First-principles data

MACE-MPA-0 (machine-learned potential) run on CdLi2SiO4 [C2/m, monoclinic], neutral O vacancy defect (v(O)) (5-fold site), under -2.4% of biaxial strain in the (001) plane (on the ordered crystal's own axes), 24-atom cell, from the pure elements finished: ΔE_f = 5.65 eV
rev-vdW-DF2 run on ordered MoS0.5Se1.5 [P3m1, trigonal], neutral interstitial S (S(i)), 24-atom cell, from the pure elements finished: ΔE_f = 2.14 eV
PBEsol run on MgTiO3 [P-1], neutral Mg interstitial, 30-atom cell, from the pure elements (remark: doubtful: it relaxed to a cell whose proportions differ from the given one's by over 8%) finished: ΔE_f = 1.36 eV
PBEsol run on GeSi4C4Sn [Cm], neutral Ge-on-C antisite (site 3 of 4), 30-atom cell, from the pure elements finished: ΔE_f = 3.52 eV
PBEsol run on β-disodium disulfide [P63/mmc, hexagonal], neutral S vacancy defect (v(S)), 32-atom cell, Na-rich finished: ΔE_f = -0.96 eV
r2SCAN+rVV10 run on tetragonal FeTe [P4/nmm], neutral Fe-on-Te antisite, 32-atom cell, Te-rich finished: ΔE_f = 2.41 eV
r2SCAN run on Zn3SSeTe [P3m1, trigonal], neutral antisite S on the Se sublattice (S(Se)), 24-atom cell, from the pure elements (remark: doubtful: it includes the strain energy of another functional's geometry) finished: ΔE_f = -0.21 eV
r2SCAN run on Al6NbTi [C2/m, monoclinic], neutral antisite Ti on the Al sublattice (Ti(Al)) (next to 8 Al, 3 Nb and 1 Ti), 24-atom cell, from the pure elements (remark: doubtful: it includes the strain energy of another functional's geometry) finished: ΔE_f = 0.93 eV
SevenNet-l3i5 (machine-learned potential) run on RuC2 [Pmmn], neutral O interstitial, 24-atom cell, Ru-rich finished: ΔE_f = 0.98 eV
WC run on 2H delafossite copper(I) gallium oxide, neutral Cu vacancy defect (v(Cu)), under -1% of biaxial strain in the (0001) plane, 32-atom cell, from the pure elements finished: ΔE_f = 1.31 eV
r2SCAN+D3(BJ) run on Mo3WS8 [Imm2], neutral W-on-Mo antisite (site 1 of 2), 24-atom cell, from the pure elements finished: ΔE_f = 0.21 eV
PBE+D3(BJ) run on NbWS2Se2 [P-6m2, hexagonal], neutral interstitial W (W(i)), 24-atom cell, from the pure elements finished: ΔE_f = 1.44 eV